| Compound | Case | Method | Remark | Result |
|---|---|---|---|---|
| the reaction Sc(C2H4)Cp2* → ScCp2* + C2H4* on Al/Sc-terminated Al3Sc(111) | - | optB88-vdW//rev-vdW-DF2 | this method puts whole depositions too far uphill | reaction energy E_rxn, non-interacting separate adsorbates -0.33 eV |
| reaction (MeCp)* → cyclo[C(CH2)CHCHCHCH]* + H* on Sc/Si-terminated ScSi(010) (axes c < a < b) | - | r²SCAN+rVV10//rev-vdW-DF2 | not checked against measurements | reaction energy E_rxn, non-interacting separate adsorbates 0.04 eV |
| the reaction MoOF* → MoO* + F* on Mo(111) | - | RPBE//rev-vdW-DF2 | this method puts whole depositions too far uphill | reaction energy E_rxn, non-interacting separate adsorbates -0.02 eV |
| clean W(110) surface | reaction Mo(PhEt)2 → C16H19Mo* + H* (by C-H scission; Mo(PhEt)2 = bis(ethylbenzene)molybdenum), 1.13 nm² cell | optB88-vdW//r²SCAN+rVV10 | not checked against measurements; a structure isn't fully relaxed | energy of the adsorbed products relative to the separated reactants -3.78 eV |
| reaction WF6* + H* → WF5* + HF* on Si-terminated tetragonal WSi2(112) | - | rev-vdW-DF2 | this method puts whole depositions too far uphill | reaction energy E_rxn, non-interacting separate adsorbates 0.81 eV |
| C96H54 model of a-C:H at 36 at% H | reaction C=C + HF → C(F)-CH of one molecule with one C=C bond, at one 1.35 Å bond picked as typical, with the attacked C bonded to 3 C, and the double bond's other C to 1 H and 2 C at angles of 120° and 124° to the bond | r²SCAN+rVV10 | this method missed its lab check on reaction energies; the glass is a bond-switching model | reaction energy relative to the gas-phase molecule and the pristine glass (negative = exothermic) -0.15 eV |
| amorphous Al2O3 with 7.2 OH per nm² | reaction [C6H6N]* + Mo(C6H6)2 → [C6H6N]Mo(C6H6)* + C6H6 at a full inhibitor layer of aniline (bound by aniline + OH* → C6H6N* + H2O; 4.5 per nm²), 1.11 nm² cell | optB88-vdW//r²SCAN+rVV10 | not checked against measurements; a structure isn't fully relaxed; one patch of a glass that a learned potential made; the slab has a lower form | energy of the adsorbed products relative to the separated reactants 1.77 eV; energy of the separated products relative to the separated reactants 2.12 eV |
| the reaction SiH2Cl* → SiH2* + Cl* on Si/Ti-terminated C54-TiSi2(131) (axes a < b < c) | - | r²SCAN+rVV10//rev-vdW-DF2 | not checked against measurements | reaction energy E_rxn, non-interacting separate adsorbates -0.95 eV |
| SiF3N(CH3)2(ads) → N(CH3)2(ads) + SiF3(ads) on RhSi(011) with Si termination, MnP structure type, axes b < a < c | - | rev-vdW-DF2 | not checked against measurements | reaction energy E_rxn, non-interacting separate adsorbates -0.56 eV |
| SiBrN(CH3)2* → N(CH3)2* + SiBr* on Si-terminated NbSi2(10-12) | - | optB88-vdW//rev-vdW-DF2 | not checked against measurements | reaction energy E_rxn, non-interacting separate adsorbates -0.35 eV |
| AlH(CH3)2I* + TiI3* -> Ti(CH3)I3* + AlH(CH3)I* on Al-terminated Al3Ti (110) | - | rev-vdW-DF2 | this method puts whole depositions too far uphill; a bond is so stretched that an adsorbate may be little more than its pieces | reaction energy E_rxn, non-interacting separate adsorbates -0.11 eV |
| RhCl(CO)2(a) → RhCl(CO)(a) + CO(a) on the rhodium (111) surface | - | optB88-vdW//rev-vdW-DF2 | this method puts whole depositions too far uphill | reaction energy E_rxn, non-interacting separate adsorbates -0.37 eV |